DFT results

According to rev-vdW-DF2 on r2SCAN+rVV10 geometries, a single Br atom on pristine freestanding graphene (at the transition state for passing through) (remark: bonds of the sheet break open) has a net spin moment of 1 μB. According to r2SCAN+rVV10, one H2 molecule on free-standing pristine monolayer 1H-WS2 (in its physisorption well) has a net spin moment of 0.00 μB. According to r2SCAN+rVV10, one Si atom on a free-standing graphene sheet with the six carbons of one ring removed (where it lands) (remark: the spin state depends on the k-mesh) has a net spin moment of 2 μB, a size of the largest atomic moment that opposes the main one (in its PAW sphere) of 0.56 μB and a size of the largest atomic moment (in its PAW sphere) of 0.57 μB. At the HSE06 level, Zn on Al's site near the interface of amorphous Al2O3 on amorphous InGaZnO4 (0.9 Å into the amorphous Al2O3 from interface 1, at a site bonded to 4 O) (remark: one site in one model) shows a net spin moment (charge state -1) of 0.00 μB, a length of the Zn atom's shortest bond, to O (charge state -1) of 1.918 Å and an intrinsic atomic orbital (IAO) charge of the Zn atom (charge state -1) of 1.55 e. According to HSE06, N on Si's site near the interface of pseudomorphic Si0.75Ge0.25 on Si(001) (7.9 Å into the Si0.75Ge0.25 from interface 1, at a site bonded to 1 Ge + 3 Si) (remark: one site in one model) has a net spin moment (charge state +1) of 0.00 μB, a length of the N atom's shortest bond, to Si (charge state +1) of 1.960 Å and an intrinsic atomic orbital (IAO) charge of the N atom (charge state +1) of -0.79 e. According to HSE06, an O vacancy near the interface of orthorhombic HfO2(100) on amorphous Al2O3 (2.8 Å into the orthorhombic HfO2 from interface 2, at a site bonded to 4 Hf) (remark: one site in one model) has a net spin moment (charge state +1) of 1 μB, a shortest distance across the vacancy, Hf-Hf (charge state +1) of 3.36 Å and a largest Hirshfeld spin of one atom, on Hf (charge state +1) of 0.21 μB. At the HSE06 level, a Si dangling bond (backed by two Si and one O) with added OH near the interface of HfSiO4 on Si(001) (0.7 Å into the Si from interface 1, the upper (001) face of Si against HfSiO4) (remark: one site in one model) shows a net spin moment (charge state 0) of 0.00 μB. At the HSE06 level, V_Si near the SiO$_2$/Si(111) interface (4.7 Å into the Si from interface 2, at a site bonded to 4 Si) (remark: one site in one model) shows a net spin moment (charge state +1) of 1 μB, a shortest distance across the vacancy, Si-Si (charge state +1) of 2.69 Å and a largest Hirshfeld spin of one atom, on Si (charge state +1) of 0.43 μB. At the HSE06 level, an N vacancy near the interface of SiO2 on Si3N4 (model 2) (6.3 Å into the amorphous Si3N4 from interface 2, at a site bonded to 3 Si) (remark: one site in one model) shows a net spin moment (charge state 0) of 1 μB, a shortest distance across the vacancy, Si-Si (charge state 0) of 2.59 Å and a largest Hirshfeld spin of one atom, on Si (charge state 0) of 0.61 μB. According to HSE06, the nitrogen-vacancy–fluorine complex near the interface of Si$_3$N$_4$-capped polar GaN (3.9 Å into the GaN from interface 1, the Ga face, (0001), of GaN against Si3N4) (remark: one site in one model) has a net spin moment (charge state 0) of 0.00 μB, a length of the F atom's shortest bond, to Ga (charge state 0) of 1.866 Å and an intrinsic atomic orbital (IAO) charge of the F atom (charge state 0) of -0.46 e. According to HSE06, Nb on Pt's site in free-standing monolayer 1T-PtS2 (remark: such sites, shapes and spins missed their lab check) has a net spin moment (charge +1) of 0.0 μB, a distance from the Nb atom to its nearest neighbour, S (charge +1) of 2.37 Å, a Bader charge of the Nb atom (charge +1) of 2.06 e, a net spin moment (charge 0) of 1 μB, a distance from the Nb atom to its nearest neighbour, S (charge 0) of 2.37 Å and a Bader charge of the Nb atom (charge 0) of 1.90 e. At the HSE06 level, a C vacancy with added 2 H near the interface of SiO2 on the polar faces of 4H-SiC (3.8 Å into the 4H-SiC from interface 1, the Si face, (0001), of 4H-SiC against SiO2) (remark: one site in one model) shows a net spin moment (charge state 0) of 0.00 μB.